First-principles data

1. Zr<sub>6</sub>FeIn<sub>2</sub> intermetallic (P-62m, #189): DFT (PBEsol) formation energy -0.3 eV/atom
2. In5N3As2 (R3m): DFT (PBEsol) formation energy 0.1 eV/atom
3. CdTl4Sb4Se (R3m): DFT (PBEsol) formation energy 0.1 eV/atom
4. In<sub>2</sub>AlNAs<sub>2</sub> (P3m1, #156): DFT (r2SCAN) formation energy -0.3 eV/atom